Formula & Symmetry & measured & Theory & Result \\
\hline
monoclinic TlGe3SbTe5 & #8 & - & r²SCAN+rVV10 & density 6.62 g/cm³; energy above competing phases 41 meV/atom; cohesive energy 3.08 eV/atom \\
Sn2(BF4)F3 & P21/c & - & r²SCAN+rVV10 & density 4.30 g/cm³; energy above competing phases 8 meV/atom; cohesive energy 4.67 eV/atom \\
monoclinic NaCu(SO4)F & #15 & - & r²SCAN+U & density 3.61 g/cm³; energy above competing phases -10 meV/atom \\
wurtzite boron monophosphide & - & BP (F-43m): cohesive energy 984 kJ/mol (heats of formation); BP (sphalerite, F-43m): density 2.89 g/cm³ (300 K, pycnometry) & r²SCAN+rVV10 & density 2.98 g/cm³; energy above competing phases 14 meV/atom; cohesive energy 5.41 eV/atom \\
SrGaGeH & P3m1 & - & DFT (r2SCAN) & density 5.00 g/cm³; energy above competing phases -51 meV/atom; cohesive energy 3.30 eV/atom \\
rock-salt LaSb & Fm-3m & - & DFT (LDA) & density 6.60 g/cm³; energy above competing phases -178 meV/atom; states at Fermi level 0.14 per eV per atom \\
L10 FeNi & #123 & FeNi (tetrataenite, P4/mmm): density 8.275 g/cm³ (calculated from cell) & DFT (r2SCAN) & density 8.55 g/cm³; energy above competing phases -7 meV/atom; cohesive energy 4.75 eV/atom; states at Fermi level 0.61 per eV per atom \\
monoclinic Ag2TiTe3 & #12 & - & r²SCAN+rVV10 & density 6.84 g/cm³; energy above competing phases 42 meV/atom; cohesive energy 3.54 eV/atom \\